First-principles data

BaAg3Cd2 (P6/mmm) / DFT (r2SCAN) / shear modulus of elasticity 21 GPa / Young's modulus 55 GPa
SrSiTeO6 (P312) / DFT (r2SCAN) / self-trapped electron level depth 2.23 eV / electron self-trapping energy 0.71 eV / electron self-trapping energy at a metal or metalloid site 0.71 eV
HfTe (#129) / r²SCAN+rVV10 / incompressibility 54 GPa
HgMnCl4 (R-3m), (0001) surface / r²SCAN+rVV10 / electron affinity Eea calculated with a semilocal XC functional 4.82 eV / ionisation potential from a semi-local functional 6.97 eV
Mg₅CdS₆ (#12) / derived from HSE06, and from the study of doping limits (r²SCAN+rVV10, against HSE06's band edges) / energy difference between the n-type and p-type doping limits 2.54 eV
LaTa₃O₉(101̄) surface (#11) / DFT (r2SCAN) / VBM depth below vacuum 6.99 eV
LaMgSi₂ (#141) / DFT (r2SCAN) / shear modulus of elasticity 58 GPa / Young's modulus 138 GPa
CaPtCu (#74) / DFT-PBEsol / magnetization M 0.00 Bohr magnetons per atom